Computed values

Ca₂N (dicalcium nitride) (#166)
functional: r2SCAN
formation energy: -0.9 eV/atom

ordered In₀.₁₂₅Ga₀.₅Al₀.₃₇₅Sb₀.₅As₀.₅ (#6)
functional: PBE
remark: doubtful: it includes the strain energy of another functional's geometry
formation energy: -0.2 eV/atom

Mn₂CoPtNi₁₂ (#139)
functional: PBE
formation energy: -0.1 eV/atom

HfNbGe2O8 (P422)
functional: MACE-MPA-0 (machine-learned potential)
formation energy: -2.5 eV/atom

BaSr₂CdFe₂O₆ (#8)
functional: r2SCAN
remark: doubtful: it includes the strain energy of another functional's geometry
formation energy: -2.1 eV/atom

YPtGa (#189)
functional: PBEsol
formation energy: -1.1 eV/atom

MnFeNi (#156)
functional: PBE
remark: doubtful: it includes the strain energy of another functional's geometry
formation energy: 0.1 eV/atom

GeSb₂SeTe₃ (#160)
functional: r²SCAN+rVV10
remark: doubtful: it includes the strain energy of another functional's geometry
formation energy: -0.1 eV/atom